Computed values

CaNiSb2 (space group P4/nmm) was studied in DFT-HSE06 (remark: doubtful: it includes the strain energy of another functional's geometry), where its ΔH_f equals -0.59 eV per atom. BaOCl (space group C2/m) was studied in r²SCAN+rVV10 (remark: doubtful: it includes the strain energy of another functional's geometry), where its ΔH_f equals -2.29 eV per atom.